Simulation summary

| formula | case | functional | distance from the Sb solute to the nearest Co atom [Å] | distance from the Sb solute to the nearest Si atom [Å] | atoms-in-molecules (AIM) charge of the Sb solute atom [e] | Sb solute Voronoi volume [Å³] |
|---|---|---|---|---|---|---|
| Sb substituting for Si at the Σ5 (310)[001] symmetric tilt grain boundary in fluorite CoSi2 | most stable site, one solute atom per 0.89 nm² | r²SCAN | 2.44 | 2.65 | 0.30 | 16.3 |